DFT results

* YScCO (space group P6_3mc, no. 186): PBEsol heat of formation -1.86 eV per atom
* ordered PbS0.4Se0.2Te0.4 (space group C2/m, no. 12): WC (remark: doubtful: it includes the strain energy of another functional's geometry) heat of formation -0.51 eV per atom